crystal & symmetry & system & functional & remark & result \\
\hline
ordered Cd$_{0.5}$Zn$_{0.5}$O & I4$_1$/amd, #141 & - & SCAN & - & computed lowest direct band-gap energy E$_{dir}$ 1.641 eV \\
FeNi$_2$Se$_4$ & C2/m, #12 & - & HSE & doubtful & net spin moment 0.26 Bohr magnetons per atom \\
Ca3CdO4 & Pm-3m & - & vdW-DF & - & v$_L$ (polycrystal) 6.837 km s⁻¹; v$_t$ (polycrystal) 4.036 km s⁻¹; Debye temperature (elastic) 546.0 K \\
Ca$_2$GaNiPt & Imm2, #44 & at p = 1.5 GPa & GGA-PBEsol & without LO-TO splitting & highest Γ-point phonon frequency 240 cm^-1 \\
AuGaSe$_2$ & P-4m2, #115 & - & HSE & - & computed energy gap 0.00 eV \\
In$_2$La$_5$N$_2$Y & I4/mmm, #139 & - & r2SCAN+SOC & - & D(E) averaged from about 0.2 eV below to about 0.2 eV above E$_F$ 0.459 states/eV per atom \\
F$_2$HNa$_3$ & Immm, #71 & +1.6% [001] uniaxial strain & GGA-PBEsol & - & V/N 12.9 Å³ per atom \\
La$_2$NSn & R-3m, #166 & - & rev-vdW-DF2 & - & D(E) averaged from about 0.2 eV below to about 0.2 eV above E$_F$ 0.364 states/eV per atom; ⟨v$_F$⟩ 5.442 10⁵ m/s \\
Ag$_3$LiPd$_2$Y$_6$ & I4mm, #107 & - & r²SCAN & - & V/N 23.1 Å³ per atom \\
In2AlNP2 & I-4m2 & - & r²SCAN & - & orientationally averaged effective hole mass (harmonic average) 0.189 m_e \\
Ca$_2$CuO$_3$ & Immm, #71 & - & optB88-vdW & - & D(E) averaged from about 0.2 eV below to about 0.2 eV above E$_F$ 0.120 states/eV per atom \\
CoCuNi & I4mm, #107 & - & SevenNet-0 (machine-learned potential) & - & shear modulus (VRH average) 55.12 GPa; Young's modulus (Voigt–Reuss–Hill average) 151.5 GPa; elastic stiffness c11 291.4 GPa; elastic stiffness c12 154.6 GPa; elastic stiffness c13 175.4 GPa; elastic stiffness c33 224.8 GPa \\